{"compound": "monoclinic Ca2Ni3O8", "space_group": "C2/m, monoclinic", "method": "r²SCAN+U+rVV10", "bulk modulus [GPa]": 151}